DFT results

Formula & Space group & Method & Result \\
\hline
CuGa$_3$As$_2$Se$_2$ & P$\bar{4}$m2, no. 115 & HSE06 & HSE06 conduction-band complexity factor 0.9; HSE06 conduction-band effective mass in the light-mass direction 0.09 m_e; HSE06 conduction-band effective mass in the heavy-mass direction 0.09 m_e; minimum vertical separation between the two lowest conduction bands near the CBM (HSE06) 0.96 eV; assured electron complexity factor (HSE06) 0.9; assured DOS mass m$_d$* for electrons from HSE06 0.08 m_e \\
Zr$_2$Se & Pnnm, no. 58 & r²SCAN+rVV10 & bulk modulus B$_0$ 129 GPa \\